DFT results

With r²SCAN, we obtain for Hf$_{4}$Zn$_{2}$Al$_{5}$ (P2/m, no. 10) a formation enthalpy of -0.37 eV/atom.
Calculations on SrMgAu$_{4}$Sn$_{2}$ (R$\bar{3}$m, no. 166) with r²SCAN yield a formation enthalpy of -0.48 eV/atom.
With r²SCAN, we obtain for Ni8Rh2Zn (C2/m) a formation enthalpy of -0.03 eV/atom.
Calculations on RbNa2CeF6 (R3) with r2SCAN+U yield a formation enthalpy of -3.51 eV/atom.
Calculations on Mg2MnAu9 (P4/mmm) with r²SCAN yield a formation enthalpy of -0.32 eV/atom.
Calculations on AuInBi (C2/m) with r2SCAN+rVV10 yield a formation enthalpy of -0.14 eV/atom.
Calculations on In3Ga12Sn (P4/mmm) with r²SCAN yield a formation enthalpy of 0.15 eV/atom.
Calculations on Ca$_{2}$ScIn$_{3}$ (Cmmm, no. 65) with r²SCAN yield a formation enthalpy of -0.54 eV/atom.